Computed values

Task: estimate the r²SCAN ΔSCF on r²SCAN+rVV10 geometries result for a C atom (bonded to H, 2 C and Mg; C-C 1.37 to 1.45 Å, C-Mg 2.52 Å; one of 2 alike) of intact adsorbed MgCp2 on unpassivated germanium (100) in the p(2×2) tilted-dimer structure (coverage 0.78 per nm²) (remark: its lab check passed, but had no case like this; partly dissociated, with a bond stretched by over 18%; less sure, as electrons probably drifted into a level that the hole pulls down).
Answer: binding energy Eb of the carbon 1s level with respect to the vacuum level of the surface without adsorbates (calibrated to one measured line) 289.20 eV

Q: What does r2SCAN give for vanadium trialuminide (space group I4/mmm) (D022 structure, in shear on (010) along [100], other stresses relaxed)?
A: The elastic strain energy per atom at a shear strain of 1.4% is 1.3 meV/atom, the elastic strain energy per atom at a shear strain of 3.5% is 8.2 meV/atom, the elastic strain energy per atom at a shear strain of 7% is 32.4 meV/atom, the elastic strain energy per atom at a shear strain of 10.5% is 71.6 meV/atom, the elastic strain energy per atom at a shear strain of 14% is 124.2 meV/atom and the elastic strain energy per atom at a shear strain of 17.5% is 188.2 meV/atom.

Q: What does rev-vdW-DF2 give for the reaction CH2C* → CHC* + H* on Al/Cu-terminated θ-CuAl2(101) (remark: this method missed its lab check; the surface itself rearranges)?
A: The barrier height from the adsorbed reactant to the transition state is 1.12 eV.

Q: What does LAK on r²SCAN geometries give for an In atom (neighbours O at 2.17, 2.18, 2.19, 2.21 and 2.31 Å; nearest metal Ga at 2.91 Å; 2.02 Å from the defect) at an O vacancy holding one H (charge 0; as H on metal; the missing O was bonded to 1 In, 1 Ga and 2 Zn; nearest metals Ga at 1.6 Å, In at 2.0 Å, Zn at 2.6 Å, Zn at 2.7 Å and Zn at 2.7 Å) in amorphous In-Ga-Zn oxide (In:Ga:Zn = 5:1:6) (remark: a learned potential made the glass; it may ionize in a larger cell; this form is never the stable one in HSE06)?
A: The site-projected s spin magnetisation (PAW sphere) is 0.057 electrons, the α minus β p-electron population in the atom's PAW sphere is 0.050 electrons and the d-projected spin population within the atomic PAW sphere is 0.010 electrons.

Task: estimate the ωB97M-V//r²SCAN+rVV10 result for the reaction SiMe3(NMe2) → SiMe3* + NMe2* (dissociative adsorption) on bare α-quartz SiO2(0001), closed by siloxane bridges (1.44 nm² cell) (remark: r2SCAN+rVV10 missed its lab check on barriers; another bond may react more easily; may be largely strain).
Answer: ΔE‡_rev 0.07 eV

Q: What does PBEsol give for the Zn solute atom at the (111) surface of copper (space group Fm-3m) (unreconstructed, with the B step (close-packed, with a triangular microfacet), on the vicinal (332) surface with terraces 11.7 Å wide, one Zn per 7.6 Å of step, with Zn in place of a step-edge Cu atom)?
A: The vertical distance above the unrelaxed step edge is -0.06 angstrom, the lateral offset from the unrelaxed step edge toward the lower terrace is -0.05 angstrom and the minimum Zn-Cu distance is 2.51 angstrom.

Q: What does LAK on r²SCAN geometries give for an O atom (bonded to 1 In and 3 Zn; 2.64 Å from the defect) at interstitial H (charge -1; as H on metal; nearest metals In at 1.8 Å, Zn at 1.9 Å, Zn at 2.1 Å, In at 2.9 Å and In at 2.9 Å) in amorphous oxide of In and Zn in the atomic ratio 1:2 (remark: such values missed their lab check; a learned potential made the glass; usually not the lowest form at this charge)?
A: The oxygen-17 quadrupolar coupling C_Q is 0.95 MHz.

Task: estimate the DD-PBE0 on HSE06 geometries result for a substitutional Nb impurity at the Hf site adjacent to a substitutional S impurity at the O site in monoclinic hafnia (charge 0, spin 1/2, on the O site with 3 Hf at a mean 2.08 Å, about C1 symmetry, nucleus: Nb with 6 O at 2.09 to 2.23 Å and 1 S at 2.31 Å, part of the defect and with the most spin).
Answer: Voronoi spin population of the atom 0.744 electrons

Q: What does DD-PBE0 on HSE06 geometries give for a substitutional Ga impurity at the Al site adjacent to a substitutional Y impurity at the Al site in aluminum nitride (charge +1, spin 1/2, about C1 symmetry, nucleus: Y with 5 N at 2.14 to 2.85 Å, part of the defect, 2.2 Å from the atom with the most spin)?
A: The Voronoi spin population of the atom is 0.053 electrons.

Q: What does PBEsol on r²SCAN geometries give for vacancy-mediated Li diffusion in trinickel silicide (space group Pm-3m) (on Ni's site, paired with a vacancy of Ni) (remark: not checked against measurements; an upper bound; activation energies built on it missed their lab check)?
A: The migration barrier in all three dimensions is 1.03 eV and the highest saddle-point energy for solute jumps, relative to the most stable solute–vacancy pair is 0.48 eV.

Task: estimate the r²SCAN ΔSCF on r²SCAN+rVV10 geometries result for a surface As atom (bonded to H and 3 Ga; 0.3 Å below the adsorbate-free surface's top heavy atom) beside the adsorbed product of the step NH3 → NH2* + H* (NH3 dissociates at a bond to H) on clean GaAs(110) slab (coverage 0.74 per nm²) (remark: its lab check passed, but had no case like this; the product may have lower forms).
Answer: As 3d5/2 CLS relative to the substrate component 0.61 eV, initial-state contribution to the substrate-referenced arsenic 3d5/2 binding-energy shift 0.20 eV and final-state contribution to the As 3d5/2 core-level shift relative to the substrate peak 0.41 eV

Q: What does HSE06 ΔSCF on r²SCAN+rVV10 geometries give for a surface Ga atom (bonded to 3 As, and to O of the adsorbate; 0.6 Å below the adsorbate-free surface's top heavy atom) beside intact adsorbed H2O on clean In0.5Ga0.5As(110) slab (coverage 0.69 per nm²) (remark: its lab check passed, but had no case like this; the alloy is an ordered stand-in)?
A: The Ga 2p3/2 CLS relative to the substrate component is 0.18 eV.

Q: What does LAK on r²SCAN geometries give for a Ga atom (neighbours O at 1.88, 1.91, 1.98 and 2.06 Å; H at 1.70 Å; nearest metal Ga at 3.25 Å; 1.7 Å from the defect) at interstitial H (charge -1; as H on metal; nearest metals Ga at 1.7 Å, In at 2.2 Å, Ga at 2.8 Å, Zn at 2.9 Å and In at 3.0 Å) in amorphous In-Ga-Zn oxide (In:Ga:Zn = 2:3:1) (remark: such values missed their lab check; a learned potential made the glass; usually not the lowest form at this charge; includes a lasting rearrangement of the glass)?
A: The ⁷¹Ga NMR quadrupolar coupling parameter C_Q is -17.6 MHz and the asymmetry ηQ of the quadrupole coupling tensor is 0.40.

Q: What does TASK give for interstitial O near the a-HfO2/a-InGaZnO4 interface (3.2 Å into the amorphous HfO2 from interface 2, bonded to 1 Hf + 1 O at charge +2, bonded to 1 Ga + 2 In + 1 Zn at charge -2) (remark: one site in one model; shallow levels aren't counted; the defect moves or rebonds away from this site; its depth differs with its charge)?
A: The energetically favored charge state with the Fermi level at the top of the valence band of amorphous InGaZnO4 is 0.00 e and the stable charge state with the Fermi level at the conduction band minimum of a-InGaZnO4 is -2 e.

Q: What does r2SCAN give for the Al-S pair (Al on Mo's site and S on Mo's site) in Mo (space group Im-3m) (108-site supercell) (remark: this method missed its lab check on indium's pairs in Cu and Ag; may not be converged with the k-mesh)?
A: The binding energy (most stable structure identified, positive for attraction and negative for repulsion) is 0.032 eV.

Q: What does r²SCAN+rVV10 give for a wurtzite Al0.67Sc0.33N(0001) capacitor with short-circuited W(110) electrodes (8 cation planes thick, ordered alloy with zigzag chains of the rarer cation, bcc W strained to fit the film, abrupt single-domain model, with 1 N added for each outermost cation at its top interface, polarized toward the top interface) (remark: not checked against measurements)?
A: The polarization along the film normal for the mid-film geometry at zero electric field, with respect to the layered hexagonal structure is 111.3 μC/cm², the electric flux density at the center of the film is 113.9 μC/cm², the out-of-plane strain at the film center relative to bulk with the same in-plane lattice parameters is 0.6 % and the bulk-averaged out-of-plane polar cation–anion offset Δz_bulk is 0.50 angstrom.